Computed values

Sm3GaO6 (Cmc21, no. 36), temperature: 300, mass of: Sm, mass: 88.9 / Boltzmann equation in r2SCAN, with Sm's mass set to 88.9 / mean lattice thermal conductivity at 300 K by the Boltzmann equation in r2SCAN, with one element's mass changed 5.39 W/(m K) / lattice thermal conductivity in its best direction at 300 K by the Boltzmann equation in r2SCAN, with one element's mass changed 6.54 W/(m K) / lattice thermal conductivity in its worst direction at 300 K by the Boltzmann equation in r2SCAN, with one element's mass changed 4.34 W/(m K) / ratio of the best direction's lattice thermal conductivity to the worst's at 300 K by the Boltzmann equation in r2SCAN, with one element's mass changed 1.51 / mean lattice thermal conductivity with one isotope of each element at 300 K by the Boltzmann equation in r2SCAN, with one element's mass changed 5.42 W/(m K) / mean width of the phonons, as a share of their frequency, at 300 K by the Boltzmann equation in r2SCAN, with one element's mass changed 1.89 %